Computed values

niobium tin arsenide (NbSnAs) (P4/nmm) by PBEsol+DMFT => largest paramagnetic-state d-shell local moment at long times 0.099 Bohr magnetons, largest equal-time local magnetic moment of any d shell 1.734 Bohr magnetons, mass enhancement m*/m 1.090
Mn-Fe-Al compound Mn2FeAl (P4/mmm) by PBEsol+DMFT => largest paramagnetic-state d-shell local moment at long times 1.875 Bohr magnetons, largest equal-time local magnetic moment of any d shell 2.612 Bohr magnetons
TiB (Pnma) by PBEsol+DMFT => largest paramagnetic-state d-shell local moment at long times 0.078 Bohr magnetons, largest equal-time local magnetic moment of any d shell 1.575 Bohr magnetons, mass enhancement m*/m 1.143
L10 PtV by PBEsol+DMFT => largest paramagnetic-state d-shell local moment at long times 0.315 Bohr magnetons, largest equal-time local magnetic moment of any d shell 1.933 Bohr magnetons, mass enhancement m*/m 1.379
Nb2S (P4/nmm) by PBEsol+DMFT => largest paramagnetic-state d-shell local moment at long times 0.115 Bohr magnetons, largest equal-time local magnetic moment of any d shell 1.709 Bohr magnetons, mass enhancement m*/m 1.109
V-Ru compound VRu3 (Pm-3m) by PBEsol+DMFT => largest paramagnetic-state d-shell local moment at long times 0.134 Bohr magnetons, largest equal-time local magnetic moment of any d shell 1.836 Bohr magnetons, mass enhancement m*/m 1.226
Sc-Ti-Au compound ScTiAu2 (P2/m), 2 + 2 superlattice by PBEsol+DMFT => largest paramagnetic-state d-shell local moment at long times 0.595 Bohr magnetons, largest equal-time local magnetic moment of any d shell 1.744 Bohr magnetons, mass enhancement m*/m 1.445
SSeV (P-3m1), 2 + 2 superlattice by PBEsol+DMFT => largest paramagnetic-state d-shell local moment at long times 0.465 Bohr magnetons, largest equal-time local magnetic moment of any d shell 1.874 Bohr magnetons, mass enhancement m*/m 1.456
La-Mn compound LaMn2 (Fd-3m) by PBEsol+DMFT (remark: not the ground state) => largest paramagnetic-state d-shell local moment at long times 2.384 Bohr magnetons, largest equal-time local magnetic moment of any d shell 2.955 Bohr magnetons
L12 TiCo3 (Pm-3m) by PBEsol+DMFT => largest paramagnetic-state d-shell local moment at long times 0.372 Bohr magnetons, largest equal-time local magnetic moment of any d shell 1.615 Bohr magnetons, mass enhancement m*/m 1.675
vanadium tungsten oxide (VWO4) (Pmn21), 2 + 2 superlattice by PBEsol+DMFT => largest paramagnetic-state d-shell local moment at long times 1.862 Bohr magnetons, largest equal-time local magnetic moment of any d shell 2.181 Bohr magnetons
Y2FeAg (P4/mmm) by PBEsol+DMFT => largest paramagnetic-state d-shell local moment at long times 0.556 Bohr magnetons, largest equal-time local magnetic moment of any d shell 1.816 Bohr magnetons, mass enhancement m*/m 1.431
titanium palladium germanide (TiPdGe) (Pnma) by PBEsol+DMFT => largest paramagnetic-state d-shell local moment at long times 0.079 Bohr magnetons, largest equal-time local magnetic moment of any d shell 1.632 Bohr magnetons, mass enhancement m*/m 1.173
Mo-Co-Pt compound MoCo4Pt (F-43m) by PBEsol+DMFT => largest paramagnetic-state d-shell local moment at long times 0.579 Bohr magnetons, largest equal-time local magnetic moment of any d shell 1.824 Bohr magnetons, mass enhancement m*/m 1.813
Co-Pt-Cu compound Co2PtCu3 (Amm2) by PBEsol+DMFT => largest paramagnetic-state d-shell local moment at long times 1.257 Bohr magnetons, largest equal-time local magnetic moment of any d shell 1.721 Bohr magnetons, mass enhancement m*/m 2.880
vanadium boride (VB) (Pnma) by PBEsol+DMFT => largest paramagnetic-state d-shell local moment at long times 0.000 Bohr magnetons, largest equal-time local magnetic moment of any d shell 1.764 Bohr magnetons, mass enhancement m*/m 1.176
rutile NbO2 by PBEsol+DMFT => largest paramagnetic-state d-shell local moment at long times 0.167 Bohr magnetons, largest equal-time local magnetic moment of any d shell 1.439 Bohr magnetons, mass enhancement m*/m 1.168
Fe-Pt-Ni compound Fe2PtNi3 (P4/mmm) by PBEsol+DMFT => largest paramagnetic-state d-shell local moment at long times 2.343 Bohr magnetons, largest equal-time local magnetic moment of any d shell 2.656 Bohr magnetons
Pd2Si (Fm-3m) by PBEsol+DMFT => largest paramagnetic-state d-shell local moment at long times 0.024 Bohr magnetons, largest equal-time local magnetic moment of any d shell 0.757 Bohr magnetons, mass enhancement m*/m 1.025
La-Y-Co-Bi compound LaYCo2Bi4 (P4/nmm), 2 + 2 superlattice by PBEsol+DMFT => largest paramagnetic-state d-shell local moment at long times 0.763 Bohr magnetons, largest equal-time local magnetic moment of any d shell 1.540 Bohr magnetons, mass enhancement m*/m 2.405
Sc-Ir-Co compound Sc2IrCo (Fm-3m) by PBEsol+DMFT => largest paramagnetic-state d-shell local moment at long times 0.318 Bohr magnetons, largest equal-time local magnetic moment of any d shell 1.442 Bohr magnetons, mass enhancement m*/m 1.598
LiBa2CuO4 (P4/mmm) by PBEsol+DMFT => largest paramagnetic-state d-shell local moment at long times 0.017 Bohr magnetons, largest equal-time local magnetic moment of any d shell 0.799 Bohr magnetons
Fe-Ni-Al-Ga compound Fe4Ni2AlGa (P-4m2), 1 + 1 superlattice by PBEsol+DMFT => largest paramagnetic-state d-shell local moment at long times 2.364 Bohr magnetons, largest equal-time local magnetic moment of any d shell 2.635 Bohr magnetons
Co-Ni-Cu compound Co3Ni3Cu2 (Pmm2), 1 + 1 superlattice by PBEsol+DMFT => largest paramagnetic-state d-shell local moment at long times 1.052 Bohr magnetons, largest equal-time local magnetic moment of any d shell 1.668 Bohr magnetons, mass enhancement m*/m 2.557